DFT results

3C-silicon carbide in F-43m, cubic, Cu_{i} defect, q = +1, defect density 1×10²⁰ cm⁻³, RTA at 300 K, without phonon-carrier scattering by PBEsol (partly with r2SCAN force constants) + T-matrix and Boltzmann transport (remark: the same calculation in r2SCAN missed its lab check on dopants that give free carriers; the defect's scattering is probably a little low; may not be converged in the phonon mesh) → frequency up to which the spectral thermal conductivity integrates to 50% of κ_lat 2.7 THz, phonon MFP at 50% thermal conductivity accumulation 810 nm
aluminum nitride, Pb_{Al} defect, q = +1, defect density 1×10²⁰ cm⁻³, RTA at 300 K, without phonon-carrier scattering by PBEsol (partly with r2SCAN force constants) + T-matrix and Boltzmann transport (remark: the same calculation in r2SCAN missed its lab check on dopants that give free carriers; the defect's scattering is probably a little low; from a small supercell, whose images affect the defect strongly) → frequency up to which the spectral thermal conductivity integrates to 50% of κ_lat 6.9 THz, phonon MFP at 50% thermal conductivity accumulation 51 nm